{"compound": "Sc at the Σ11 (113)[1-10] symmetric tilt grain boundary in fcc Cu", "system": "substituted for Cu, areal solute concentration 3.14 atoms/nm²", "method": "r²SCAN + Landauer transport", "remark": "this method missed its lab check on pure metals' clean boundaries; may not be converged", "solute-induced increase in specific grain boundary resistance [fΩ m²]": 0.322, "RA product [fΩ m²]": 0.387, "⟨R⟩, average electron reflection probability [%]": 30.5, "Landauer–Büttiker conductance per unit area [×10¹⁵ S/m²]": 0.7882}
{"compound": "Si at the Σ17 (530)[001] symmetric tilt grain boundary in bcc Mo", "system": "substituting for Mo, 1.15 solute atoms per nm²", "method": "LAK + Landauer transport", "remark": "the same calculation in r2SCAN missed its lab check on pure metals' clean boundaries; the solute changed the boundary's structure; may not be converged", "solute-induced increase in specific grain boundary resistance [fΩ m²]": -0.012, "RA product [fΩ m²]": 0.925, "⟨R⟩, average electron reflection probability [%]": 51.6, "Landauer–Büttiker conductance per unit area [×10¹⁵ S/m²]": 0.5585}